PBEsol predicts that the H adatom on the (110) surface of tungsten (Im3̄m) (unreconstructed vicinal (5 4 1̄) surface, steps along [11̄1], terrace width 11.6 Å, one H per 8.2 Å of step length, H at a mid-terrace site coordinated to 3 terrace W) has a Δz above the unrelaxed top layer of the terrace of 1.02 angstrom and a shortest H-W interatomic distance of 1.92 angstrom.